DFT results

1. Nb₄C₃N (space group P4/mmm, no. 123): PBEsol elastic constant C33 686.3 GPa, elastic constant C44 157.4 GPa, Poisson's ratio (Hill average) 0.246, longitudinal speed of sound in a polycrystal 8.549 km/s, transverse speed of sound in a polycrystal 4.963 km/s, elastic Debye temperature 739.8 K
2. BaSrCa2Sb2O (space group I4mm): PBEsol0 elastic constant C33 70.87 GPa, elastic constant C44 25.43 GPa, Poisson's ratio (Hill average) 0.224, longitudinal speed of sound in a polycrystal 4.328 km/s, transverse speed of sound in a polycrystal 2.581 km/s, elastic Debye temperature 279.2 K